First-principles data

Within transition-state theory on r²SCAN+rVV10 (no better than guessing on published processes), the initial uptake of tricarbonyl(trimethylenemethane)ruthenium with no inhibitor on Si(100)-(2×1), with one H on each dimer atom versus amorphous SiO2 with 4.1 OH per nm² (precursor at 10 Pa) (remark: this method missed its lab check on sticking probabilities; first steps on ideal surfaces, not a film's selectivity; one patch of a glass that a learned potential made; the limits are for a further step that takes 1 s or no time; the reference surface relaxed to a lower form; the slab has a lower form; this approach missed its lab check on selectivity; uptake on H-terminated Si is rough) is found to have a lower limit of the log10 uptake rate ratio (H-terminated Si/SiO2) at 350 °C of -6.1 and a log10 uptake rate ratio (H-terminated Si/SiO2, 350 °C, upper bound) of -2.8.